At the r2SCAN+rVV10 level, As2Ge17Sn (I-4) shows a cell volume per atom of 23.3 Å3/atom.